According to HSE03, the (10-10) surface of Sn2NiF6 [P-3] (10.1 Å film) has a VBM depth below vacuum of 6.88 eV.

At the DFT-LDA level, SnInAu2(11-20) surface [R3m] (slab thickness = 5.9 Å) (remark: doubtful) shows a density of electronic states g(E) within roughly 0.2 eV on either side of the Fermi level of 0.394 states/eV per atom.

At the PBEsol+SOC level, a phosphorus-for-oxygen substitution (PO) (site 1 of 3) in MoLaO4F [C2/m] (1 out of 16) shows a total spin moment m_s of the cell of 0.997 Bohr magnetons, a largest on-site spin moment of 0.337 Bohr magnetons and a highest atom-resolved orbital moment m_L in absolute value of 0.005 Bohr magnetons.

According to r²SCAN+SOC, the (010) surface of Ta4Pd [Fmmm] (4.5 Å film) (remark: doubtful: it includes the strain energy of another functional's geometry) has an E_surf of 2.43 J/m².

At the HSE06+D3(BJ) level, a sheet of W2S3Te [C2/m] (3 layers) (remark: doubtful) shows a VBM depth below vacuum of 5.61 eV.

According to r²SCAN, ScSbTe(100) surface [I4/mmm] (slab thickness = 6.2 Å) has a WF of 4.77 eV.

At the CHGNet 0.3.0 (machine-learned potential) level, ScTi7In2C4P2 [Aem2] (far pair) (remark: doubtful: the cell, or its vacuum, may be too small for this result) shows an E(pair) − E(isolated defects) of -0.020 eV.

At the r²SCAN level, a substitutional gallium atom (GaIn) in bct In (1 out of 32) (remark: doubtful: the k-mesh, or the interpolation on it, may be too coarse) shows a cell parameter a of 3.201 Å and a unit cell dimension c of 5.077 Å.